## ZrSi$_3$O$_8$ (C2, No. 5)
HSE06@PBE results
calculated bandgap: 7.00 eV